Simulation summary

Crystal	Symmetry	Case	Functional	Remark	Result
rhombohedral ordered In0.8Al0.2As	R3m	-	HISS	-	volume 26.8 Å³ per atom
hexagonal Ti4AlC2As	P-6m2	-	r2SCAN	-	resistivity at 300 K 33.7 μΩ cm
trigonal Sn4ZrS4Se6	P3m1	-	r2SCAN+D3(BJ)	-	mean electron effective mass 0.49 electron masses
kesterite MgCu2SnSe4	-	-	MS0	-	formation energy -0.52 eV per atom
orthorhombic ordered Cs0.5Rb0.5SnF3	Amm2	-	HSE06	-	volume 24.4 Å³ per atom
NaAgCdSnO4	I-4	-	r2SCAN	-	volume 16.1 Å³ per atom
L12 TiPt3	Pm-3m	under 8 GPa pressure	r2SCAN	-	calculated band gap 0.00 eV
monoclinic MgCu2SnTeSe3	Cm	-	SOGGA11-X	-	volume 26.2 Å³ per atom
AgHg2GaSe2S2	Fmm2	-	r2SCAN+D3(BJ)	-	calculated band gap 0.36 eV
monoclinic SrCa2Ga2As4	C2/m	-	HSE06	-	formation energy -0.92 eV per atom
tetragonal Cu3ZnGa2	P4/mmm	fixed Ir3ZnGa2 cell	HSE06	without LO-TO splitting	highest zone-center phonon frequency 173 cm⁻¹
tetragonal Rb2Sc2F4Br3Cl	I4mm	-1.5% isotropic strain within the (001) plane	HSE06	-	calculated smallest direct gap 5.183 eV